Calculated properties

formula, space group, case, theory, remark, ¹⁷⁷Hf principal hyperfine coupling constant (smallest in magnitude) [MHz], ¹⁷⁷Hf HFC principal value A_ii (second largest in magnitude) [MHz], ¹⁷⁷Hf HFC principal value A_ii (greatest in magnitude) [MHz]
HfO2, Pca21, "Zr on Hf's site next to a vacancy of O, charge -1, spin 1/2, on the O site with 4 Hf at a mean 2.18 Å, about C1 symmetry, nucleus: Hf with 6 O at 2.05 to 2.22 Å, 3.22 Å from the atom with the most spin", HSE06, "hardly checked against measurements for such a metal; the electron may be partly the host's own; the orbital term is left out, and may be large; the isotropic part lacks core polarization", -0.25, -6.02, 10.1